Simulation summary

I* on Si-terminated tetragonal MoSi2(112) by optB88-vdW//rev-vdW-DF2 (remark: the same calculation in rev-vdW-DF2 missed its lab check on binding energies) => harmonic-oscillator adsorption free energy at 10 Pa, 200 °C -1.74 eV, harmonic-oscillator adsorption free energy at 10 Pa, 300 °C -1.54 eV, harmonic-oscillator adsorption free energy at 10 Pa, 400 °C -1.33 eV
Ti(N(CH3)2)2Cl2 adsorbed on N/Ti-terminated TiN(100) by r²SCAN+rVV10//rev-vdW-DF2 (remark: the same calculation in rev-vdW-DF2 missed its lab check on binding energies) => harmonic-oscillator adsorption free energy at 10 Pa, 200 °C -2.10 eV, harmonic-oscillator adsorption free energy at 10 Pa, 300 °C -1.73 eV, harmonic-oscillator adsorption free energy at 10 Pa, 400 °C -1.36 eV
AlCl/Mo(321) by RPBE//rev-vdW-DF2 (remark: the same calculation in rev-vdW-DF2 missed its lab check on binding energies) => harmonic-oscillator adsorption free energy at 10 Pa, 200 °C -1.78 eV, harmonic-oscillator adsorption free energy at 10 Pa, 300 °C -1.53 eV, harmonic-oscillator adsorption free energy at 10 Pa, 400 °C -1.29 eV
SiH2Cl2/NiSi(010) (Ni/Si-terminated, axis convention b < a < c) by r²SCAN+rVV10//rev-vdW-DF2 (remark: the same calculation in rev-vdW-DF2 missed its lab check on binding energies) => harmonic-oscillator adsorption free energy at 10 Pa, 200 °C 0.11 eV, harmonic-oscillator adsorption free energy at 10 Pa, 300 °C 0.37 eV, harmonic-oscillator adsorption free energy at 10 Pa, 400 °C 0.62 eV
NHNH adsorbed on Pt(111) by RPBE//rev-vdW-DF2 (remark: the same calculation in rev-vdW-DF2 missed its lab check on binding energies) => harmonic-oscillator adsorption free energy at 10 Pa, 200 °C 0.69 eV, harmonic-oscillator adsorption free energy at 10 Pa, 300 °C 0.96 eV, harmonic-oscillator adsorption free energy at 10 Pa, 400 °C 1.22 eV
Al(C2H5)F2 on Al/Ir-terminated IrAl(110) by optB88-vdW//rev-vdW-DF2 (remark: the same calculation in rev-vdW-DF2 missed its lab check on binding energies) => harmonic-oscillator adsorption free energy at 10 Pa, 200 °C -0.83 eV, harmonic-oscillator adsorption free energy at 10 Pa, 300 °C -0.55 eV, harmonic-oscillator adsorption free energy at 10 Pa, 400 °C -0.27 eV
cyclo-CH2CH2CH2CH2CH2CH2_ads at the Ir(211) surface by optB88-vdW//rev-vdW-DF2 (remark: the same calculation in rev-vdW-DF2 missed its lab check on binding energies) => harmonic-oscillator adsorption free energy at 10 Pa, 200 °C 0.15 eV, harmonic-oscillator adsorption free energy at 10 Pa, 300 °C 0.38 eV, harmonic-oscillator adsorption free energy at 10 Pa, 400 °C 0.61 eV
atomic Br adsorbed on Mo/N-terminated β-Mo2N(001) by r²SCAN+rVV10//rev-vdW-DF2 (remark: the same calculation in rev-vdW-DF2 missed its lab check on binding energies) => harmonic-oscillator adsorption free energy at 10 Pa, 200 °C -3.19 eV, harmonic-oscillator adsorption free energy at 10 Pa, 300 °C -2.99 eV, harmonic-oscillator adsorption free energy at 10 Pa, 400 °C -2.79 eV